* reaction Ti(N(CH3)2)2(NH2)(Cp)* → Ti(N(CH3)2)(NH2)(Cp)* + N(CH3)2* on N/Ti-terminated TiN(100): r2SCAN+rVV10//rev-vdW-DF2 (remark: this method puts whole depositions too far uphill) reaction energy (each species adsorbed separately) -0.56 eV